Computed values

Q: What does PBEsol on r2SCAN+rVV10 geometries give for a free-standing (001) slab of polar orthorhombic (Pca21) ZrO2 with 6 cation layers (polar axis c, 1×2 cell, with 2 × (OH⁻ added on the positive face and H⁺ added on the negative face), doped with 1 Al for Zr and 1 interstitial H per 53 Å² cell, dopants in the outermost cation layer at the polarization's negative face) (remark: the same calculation in r2SCAN+rVV10 missed its lab check)?
A: The segregation energy from the film's middle (negative if favorable) is -1.282 eV per Al.

Task: estimate the r2SCAN on r2SCAN+rVV10 geometries result for a free-standing (100) slab of polar orthorhombic (Pca21) HfO2 with 6 cation layers (polar axis c, 1×2 cell, bare, doped with 1 Al for Hf and 1 interstitial H per 51 Å² cell, dopants in the outermost cation layer) (remark: the same calculation in r2SCAN+rVV10 missed its lab check; the doped film is only metastable; the doped film is only metastable with the dopants in the middle).
Answer: segregation energy from the film's middle (negative if favorable) -1.640 eV per Al